Compound & Space group & System & Method & Calculated band gap [eV] \\
\hline
CoTa & P4/mmm & - & HSE06 & 0.00 \\
Co2AgAl & P4/mmm & on the lattice of Co2CuAl & GGA-PBEsol & 0.00 \\
CrMn8Ti6V & I4/mmm & - & HSE12 & 0.00 \\
AlBGaP3 & Cm & - & HSE06 & 1.54 \\
Sn3GeSi2 & C2221 & - & HSE06 & 0.87 \\
F2O2Pd & P-1 & at 2 GPa & evGW0@PBEsol & 2.71 \\
Ba2BiLuO6 & Fm-3m & - & HSE06 & 3.38 \\
Ag2CeN2 & P-3m1 & +2.4% biaxial strain in the (0001) plane & optB88-vdW & 0.00 \\